Simulation summary

| Crystal | System | Method | Remark | Result |
|---|---|---|---|---|
| gaseous FeH | name: iron monohydride | ωB97X-D3(BJ) | - | Fe-H distance 1.578 Å |
| gaseous FeH2(CO) | name: carbonyldihydridoiron | ωB97X-D3(BJ) | a ground state's spin is unsure | Fe-H distance (center to ligand) 1.637 Å; Fe-C distance 2.113 Å; smallest C-Fe-H angle 112 degrees; largest C-Fe-H angle 113 degrees; H-Fe-H angle 136 degrees |